Calculated properties

## Al2SeS (space group P-6m2), neutral S interstitial, under +1.5% of biaxial strain in the (0001) plane (on the ordered crystal's own axes), 32-atom cell, from the pure elements
PBE+D3 results
remark: doubtful: it includes the strain energy of another functional's geometry
defect formation energy: -0.86 eV